DFT results

compound, system, functional, remark, result
freestanding (010)-oriented antipolar Pbca ZrO2 thin film with a thickness of 6 cation layers, "indexed using lattice parameters 10.1, 5.3 and 5.1 Å, applied biaxial strain of -1.5%, nothing adsorbed", r2SCAN on r2SCAN+rVV10 geometries, not checked against measurements, "surface energy γ (mean of both faces, relative to the equally strained crystal) 1.80 J m-2; E − E_bulk(monoclinic P21/c, unstrained) 529.0 meV per cation; ΔE_bulk of the parent crystal at the same strain vs. the strain-free m-phase (P21/c) 64.5 meV per cation; magnitude of the vacuum-level offset between the two faces 0.00 eV"
"slab model of the tetragonal Hf0.5Zr0.5O2 (101) surface (P42/nmc, free-standing, 5 cation layers)", "indexed on a 3.6 × 3.6 × 5.2 Å cell, Hf and Zr in alternate planes, with 1 × (3 O replaced by 2 N) on each face per 45 Å² cell", LDA on r2SCAN+rVV10 geometries, not checked against measurements; it may have no barrier to the lower form; only metastable, "surface energy γ (mean of both faces, relative to the crystal and free NH3 and H2O at 0 K) 3.30 J m-2; ΔE vs. bulk m-phase (P21/c) and free NH3 and H2O at 0 K 1013.2 meV per cation; E_sub per 2 N replacing 3 O (bare film reference, NH3 source, H2O by-product, negative if favorable) 5.222 eV; magnitude of the vacuum-level offset between the two faces 0.31 eV"